Task: estimate the optB88-vdW//rev-vdW-DF2 result for the reaction Al(acac)(CH3)2* → Al(acac)(CH3)* + CH3* on Mo(111) (acac: acetylacetonate) (remark: the same calculation in rev-vdW-DF2 missed its lab check).
Answer: activation barrier relative to the adsorbed reactant 0.55 eV and E$_{TS}$ − E(gas-phase reactant) -2.40 eV